Compound	Space group	Case	Functional	Result
orthorhombic Bi2Fr9Sb	Immm	-	PBEsol	density of states within about 0.4 eV of the Fermi energy 0.583 states/eV per atom
monoclinic AgAuNb16	C2/m	-	HSE06	density of states within about 0.4 eV of the Fermi energy 0.756 states/eV per atom
Cu6InO8	Fm-3m	-	PBEsol	density of states within about 0.4 eV of the Fermi energy 0.454 states/eV per atom
RuAlC	P21/m	-	r2SCAN	density of states within about 0.4 eV of the Fermi energy 0.325 states/eV per atom
cubic GaNb15	Pm-3m	-	OFR2	density of states within about 0.4 eV of the Fermi energy 1.159 states/eV per atom
trigonal Cu6MnSc4Ti	P-3m1	-	PBEsol	density of states within about 0.4 eV of the Fermi energy 0.979 states/eV per atom; spin polarization near the Fermi level -13.53 %; maximum spin magnetic moment on a single atom 2.633 Bohr magnetons
tetragonal CuFe2Ni9	P4/mmm	-	PBEsol+SOC	density of states within about 0.4 eV of the Fermi energy 0.955 states/eV per atom; maximum spin magnetic moment on a single atom 2.762 Bohr magnetons; largest magnitude of the atomic orbital moment μL 0.053 Bohr magnetons
TiCo6Si5	Cmmm	at 3 GPa	HSE06	density of states within about 0.4 eV of the Fermi energy 0.163 states/eV per atom; spin polarization near the Fermi level 98.20 %; maximum spin magnetic moment on a single atom 1.221 Bohr magnetons
monoclinic CoNi3Si4Ti4	Pm	-4.5% [010] uniaxial strain, lateral dimensions fixed	PBEsol	density of states within about 0.4 eV of the Fermi energy 0.593 states/eV per atom; elastic strain energy 24.19 meV atom⁻¹; stress along the uniaxial loading direction (positive for tension) -13.39 GPa
IrRh2Pt12	I4/m	-	PBEsol	density of states within about 0.4 eV of the Fermi energy 1.514 states/eV per atom
Ni7PdAl4	Pm	-	HISS	density of states within about 0.4 eV of the Fermi energy 0.337 states/eV per atom
rhombohedral AsP3Sc8Te4	R-3m	constrained to the Sc8AsP3Se4 lattice	LDA	density of states within about 0.4 eV of the Fermi energy 0.396 states/eV per atom
trigonal C6Ti2V3W	P-3m1	-	WC	density of states within about 0.4 eV of the Fermi energy 0.449 states/eV per atom
tetragonal CoIn3	P42/mnm	ε_biax = +0.8% in the (100) plane	LDA	density of states within about 0.4 eV of the Fermi energy 0.487 states/eV per atom
monoclinic Cu2SnTe3	Cm	Imm2-type ordering	WC	density of states within about 0.4 eV of the Fermi energy 0.261 states/eV per atom
orthorhombic AgCu2O4	Imma	ε_biax = -1% in the (010) plane	r2SCAN	density of states within about 0.4 eV of the Fermi energy 0.433 states/eV per atom; elastic strain energy 1.391 meV atom⁻¹; average in-plane stress (tensile positive) -1.418 GPa
monoclinic C3Ge4Si6Zr	Cm	-	PBEsol	density of states within about 0.4 eV of the Fermi energy 0.235 states/eV per atom
orthorhombic CoGeMo	Pnma	constrained to the NbCoGe lattice	PBEsol	density of states within about 0.4 eV of the Fermi energy 0.946 states/eV per atom
monoclinic Hf4S8Te2Zr	C2/m	1 GPa	vdW-DF	density of states within about 0.4 eV of the Fermi energy 0.184 states/eV per atom
hexagonal Bi2Hf6Sn	P-62m	P-62m ordering, 42% unlike pairs	rMS-RPBEl	density of states within about 0.4 eV of the Fermi energy 0.654 states/eV per atom
BaSr3Au4Pb4	C2/m	-	vdW-DF2	density of states within about 0.4 eV of the Fermi energy 0.644 states/eV per atom
Ni6Al5Si	Cmmm	-	PBEsol	density of states within about 0.4 eV of the Fermi energy 0.389 states/eV per atom; G_Hill 75.81 GPa; Young's modulus E in the Hill approximation 199.2 GPa; Hill-averaged Poisson ratio 0.314; polycrystalline P-wave velocity 6.728 km/s; polycrystalline transverse sound velocity 3.506 km/s
orthorhombic Fe3O5Sr2	Cmmm	NSP calculation	r2SCAN	density of states within about 0.4 eV of the Fermi energy 1.142 states/eV per atom; total energy with respect to the ferromagnetically initialised solution 1490 meV per Fe atom
tetragonal Al8Fe4Hf	I4/mmm	7.5 GPa	r2SCAN	density of states within about 0.4 eV of the Fermi energy 0.408 states/eV per atom; spin polarization near the Fermi level -24.15 %; maximum spin magnetic moment on a single atom 1.708 Bohr magnetons
Sc3IrZn2	I4/mmm	+2% biaxial strain in the (001) plane, other dimensions held	PBEsol	density of states within about 0.4 eV of the Fermi energy 0.612 states/eV per atom; elastic strain energy 9.686 meV atom⁻¹; average in-plane stress (tensile positive) 4.562 GPa
rhombohedral CaIn8Y3	R3m	-	WC	density of states within about 0.4 eV of the Fermi energy 0.567 states/eV per atom
pyrite iridium disulfide	-	-	PBEsol	density of states within about 0.4 eV of the Fermi energy 0.669 states/eV per atom; G_Hill 96.00 GPa; Young's modulus E in the Hill approximation 246.2 GPa; second-order elastic constant C11 326.2 GPa; second-order elastic constant C12 119.5 GPa; second-order elastic constant C44 91.39 GPa
monoclinic C3Ge4Si6Sn	Cm	-	MS-B86bl	density of states within about 0.4 eV of the Fermi energy 0.175 states/eV per atom
CrAsS2	C2/m	on the lattice of CrSbS2	r2SCAN+rVV10	density of states within about 0.4 eV of the Fermi energy 0.280 states/eV per atom; maximum spin magnetic moment on a single atom 2.866 Bohr magnetons
titanium aluminum carbide 312 MAX phase	-	ε_biax = -1% in the (11-20) plane	HSE06	density of states within about 0.4 eV of the Fermi energy 0.221 states/eV per atom; elastic strain energy 3.245 meV atom⁻¹; average in-plane stress (tensile positive) -4.257 GPa
tetragonal HfIn2Pt12Zr	I4/mmm	ε_biax = +3% in the (110) plane	mBEEF	density of states within about 0.4 eV of the Fermi energy 0.487 states/eV per atom
orthorhombic Au5Fe2Si	Pbam	constrained to the Fe2Rh5Si lattice	HSE06	density of states within about 0.4 eV of the Fermi energy 0.278 states/eV per atom; spin polarization near the Fermi level -20.65 %; maximum spin magnetic moment on a single atom 3.067 Bohr magnetons